Computed values

aniline adsorbed on fluorinated MgO(111), with 13.1 bridging F per nm², undissociated, 1.09 molecules/nm² by HSE06-D3//r2SCAN+rVV10 (remark: not checked against measurements) => adsorption energy (negative if bound) -0.67 eV
TaI5 adsorbed on Si-terminated TaSi2(10-12) precovered with 7.9 Cl per nm², 1.53 nm² cell by optB88-vdW//rev-vdW-DF2 (remark: the same calculation in rev-vdW-DF2 missed its lab check on clean surfaces; the surface itself rearranges; the layer rearranges into a lower form than its reference; an adsorbed state may be short-lived; may include a further rebuilding of the surface) => adsorption energy (negative if bound) -0.80 eV
Al(CH3)3 on acac-precovered Rh(211) (1.7 acac/nm²), 1.78 nm² cell, acac: acetylacetonate by r2SCAN+rVV10//rev-vdW-DF2 (remark: the same calculation in rev-vdW-DF2 missed its lab check on clean surfaces; an adsorbed state may be short-lived; it may split as it lands; the slab's lower magnetic state isn't used) => adsorption energy (negative if bound) -2.92 eV
HBr on an initially clean (110) surface of GaSb, undissociated, 0.63 molecules/nm² by ωB97M-V//r2SCAN+rVV10 (remark: the same calculation in r2SCAN+rVV10 missed its lab check; at best metastable, as a reacted form is lower in r2SCAN+rVV10) => adsorption energy (negative if bound) -0.39 eV
HNMe2 adsorbed on bare monoclinic WO3(001), undissociated, 0.92 molecules/nm² by ωB97M-V//r2SCAN+rVV10 => adsorption energy (negative if bound) -1.67 eV
HBr/amorphous Al2O3 adsorption system with a bare substrate, undissociated, 0.90 molecules/nm² by HSE06-D3//r2SCAN+rVV10 (remark: not checked against measurements; one small patch, and a learned potential made the glass; at best metastable, as a reacted form is lower in r2SCAN+rVV10) => adsorption energy (negative if bound) -0.63 eV
CH3Cl adsorbed on the Al/Cu-terminated (101) surface of θ-CuAl2 by RPBE//rev-vdW-DF2 (remark: the same calculation in rev-vdW-DF2 missed its lab check) => adsorption energy (negative if bound) 0.09 eV, formation energy (against CH4(g), HCl(g) and H2(g)) 1.03 eV
Mo(CO)6 on an initially clean (10-10) surface of GaN, undissociated, 1.01 molecules/nm² by HSE06-D3//r2SCAN+rVV10 (remark: not checked against measurements) => adsorption energy (negative if bound) -2.25 eV